We ran ωB97M-V/SMD//B3LYP-D4 with no outer waters on aqueous [La(C2O4)2(H2O)4]⁻ (dodecahedral, singlet, ligand bound by 4 carboxyl O; ligand, in any protonation state: oxalate) and found that its La IAO atomic charge is 1.66 e, its mean intrinsic atomic orbital charge per oxalate ligand is -1.59 e, its mean net charge per inner-sphere water molecule in the intrinsic atomic orbital basis is 0.13 e and its most positive H atomic charge (IAO) is 0.425 e.